Compound, Space group, Functional, Remark, Result
AgRhO2, P63/mmc, DFT (PBEsol), without LO-TO splitting, highest optical phonon frequency at Γ 613 cm⁻¹
Zn3Si2GeP6, C2, B3LYP, -, B0 80 GPa